Calculated properties

## dehydrated amorphous SiO2 surface exposing strained silicon atoms and bearing 1.4 free OH groups per square nanometer, O atom (bonded to H and S; donating an H bond to O) of intact adsorbed MeSO3H, at a coverage of 0.69/nm²
HSE06 ΔSCF on r2SCAN+rVV10 geometries results
remark: its lab check passed, but had no case like this; one small patch, and a learned potential made the glass; the surface is metastable, as it has a lower form; at best metastable, as a reacted form is lower
O 1s core ionization energy (relative to the vacuum level of the surface with no adsorbate, calibrated using one experimental peak): 540.43 eV
O 1s binding energy shift relative to the substrate peak: 2.27 eV